B2 AlIr (Pm-3m); PBEsol (remark: doubtful); density of states within about 0.2 eV of the Fermi level 0.255 states/eV per atom; mean Fermi velocity 3.488 10⁵ m/s
trigonal Ag<sub>2</sub>CuTi (P3m1, no. 156); rev-vdW-DF2; density of states within about 0.2 eV of the Fermi level 0.582 states/eV per atom; mean Fermi velocity 4.373 10⁵ m/s